Simulation summary

r²SCAN+SOC run on Sn3GeSe4 (space group Pm) finished: valence spin splitting = 2 meV, conduction spin splitting = 38 meV
r²SCAN+SOC run on Lu3Y5O12 (space group P1) finished: valence spin splitting = 42 meV, valence spin splitting coefficient α = 0.19 eV Å, conduction spin splitting = 0.00 meV
r²SCAN+SOC run on monoclinic sodium lithium technetium oxide (Na3Li2TcO6) (space group C2/m, no. 12) finished: valence spin splitting = 0.00 meV, valence spin splitting coefficient α = 0.00 eV Å, conduction spin splitting = 0.00 meV, conduction spin splitting coefficient α = 0.00 eV Å
r²SCAN+SOC run on BaSr2GaO4F (space group I4/mcm) finished: valence spin splitting = 0.00 meV, valence spin splitting coefficient α = 0.00 eV Å, conduction spin splitting = 0.00 meV, conduction spin splitting coefficient α = 0.00 eV Å
r²SCAN+SOC run on orthorhombic CuGeIrS4 (space group Imma, no. 74) finished: valence spin splitting = 0.00 meV, valence spin splitting coefficient α = 0.00 eV Å, conduction spin splitting = 0.00 meV, conduction spin splitting coefficient α = 0.00 eV Å
r²SCAN+SOC run on cubic Hg2O7Sb2 (space group Fd-3m, no. 227) finished: valence spin splitting = 0.00 meV, valence spin splitting coefficient α = 0.00 eV Å, conduction spin splitting = 0.00 meV, conduction spin splitting coefficient α = 0.00 eV Å
r²SCAN+SOC run on Al(C4O4)(OH)·3H2O (space group P-1) finished: valence spin splitting = 0.00 meV, valence spin splitting coefficient α = 0.00 eV Å, conduction spin splitting = 0.00 meV, conduction spin splitting coefficient α = 0.00 eV Å
r²SCAN+SOC run on orthorhombic strontium calcium tin hydride (Sr2CaSnH2) (space group Cmcm, no. 63) finished: valence spin splitting = 0.00 meV, valence spin splitting coefficient α = 0.00 eV Å, conduction spin splitting = 0.00 meV, conduction spin splitting coefficient α = 0.00 eV Å